Sr2Ca2Mn3FeO12 (space group Pm, #6) by r2SCAN+U -> local magnetic moment on Fe 3.43 μ_B
AuHfF6 (space group I4/mmm, #139) by r²SCAN -> formation enthalpy -2.8 eV atom⁻¹
Ba(IO3)F (space group P21/c) by r2SCAN+rVV10 -> distance to the convex hull 0.0 meV atom⁻¹, cohesive energy (E_coh) 4.16 eV atom⁻¹, crystallographic density Dx 5.58 g/cm^3, formation enthalpy with spin-orbit coupling -1.961 eV atom⁻¹
LaY(AsO4)2 (space group I-4) by r²SCAN -> effective mass of holes in the a–b plane 3.7 m0, c-axis hole effective mass 5.6 m0
KCuMnCl5 (space group C2/c, #15) by HSE06 -> calculated smallest direct band-gap energy Eg,dir 1.22 eV
InAlSe2 (space group Cm) by r2SCAN+rVV10 -> electric field gradient Vzz at In -3.60 ×10²¹ V/m², EFG asymmetry parameter η at the In site 0.97, magnitude of the In quadrupole coupling constant 67.2 MHz, highest zero-field quadrupole resonance frequency of the In nuclei 10.3 MHz
epsilon-Fe2N-type tungsten semicarbide by r²SCAN -> volume-specific absorption cross-section σ_abs/V of a small sphere in H₂O (400–700 nm) 12 μm²/μm³, volume-specific absorption cross-section σ_abs/V of a small sphere in H₂O (700–1350 nm) 5.1 μm²/μm³
Y3Ag4Zn2 (space group Amm2) by r²SCAN -> compression modulus 79 GPa
ordered Hf0.5Zr0.5As0.5P0.5 (space group P63mc, #186) by r²SCAN -> mean energy of the filled arsenic 4p states measured from the Fermi level -3.46 eV, P 3p orbital occupancy per atom 3.7, mean energy of the filled phosphorus 3p states measured from the Fermi level -4.41 eV
NH4Li2Be2F7 (space group Pnma) by r²SCAN -> c-axis hole effective mass 25 m0, hole effective mass along the a axis 37 m0, b-axis hole effective mass 39 m0
Ca3Ag2In9 (space group Immm) by r²SCAN -> free-carrier plasma frequency 3.35 eV, Fermi-surface rms average of vF 6.88 ×10⁵ m/s, ρ·λ 32.9 ×10⁻¹⁶ Ω m², minimum plasma frequency 2.56 eV, ħω_p (max) 4.16 eV, ρ0λ along the best axis 22.5 ×10⁻¹⁶ Ω m²
K2CaMnBr6 (space group R-3, #148) by r2SCAN+U+rVV10 -> ΔE to next VB (same spin) 0.00 eV